Simulation summary

r2SCAN+rVV10 run on amorphous phase of GeO₂, reaction Ge-O + HBr → Ge-Br + H-O of one molecule with one Ge-O bond, final state, r(Ge–O) = 1.74 Å before reaction, one bond chosen for a low product energy, attacked GeO_4, leaving OGe_2, angle to the bond 136° (remark: a learned potential made the glass; the attacked bond doesn't fully break) finished: Bader charge of the attacked Ge = 2.32 e, Bader charge of the leaving O = -1.29 e, Bader charge of the molecule's Br = -0.42 e, Bader charge of the transferred H = 0.68 e